Simulation summary

intermetallic Ag2Pb3 in P63/mmc, #194 was studied in PET-OMAD-S (machine-learned potential), where its GH equals 9.71 GPa, its E_VRH equals 27.39 GPa, its elastic tensor component C11 equals 59.12 GPa, its elastic tensor component C12 equals 46.62 GPa, its elastic tensor component C13 equals 45.19 GPa and its elastic tensor component C33 equals 69.56 GPa. Within r2SCAN, GeO in P4/nmm is found to have an absorption edge at α = 10 μm⁻¹ of 2.931 eV, a 589 nm reflectivity of 24.31 %, a n at 589 nm of 2.945, a k (589 nm) of 0.000, a n at 193 nm of 2.288 and a k (193 nm) of 1.657. In the lab, GeO (amorphous) shows a refractive index of 1.78. GeSe in P63/mmc (-1.2% biaxial strain in the (10-10) plane) was studied in HSE06, where its calculated band gap Eg equals 0.00 eV. In experiments on unstrained GeSe (Pnma), the band gap is 1.08 eV (indirect). Within PBEsol, HfTa4CN4 in R3m, #160 (remark: doubtful) is found to have a unit-cell edge length c of 38.07 Å.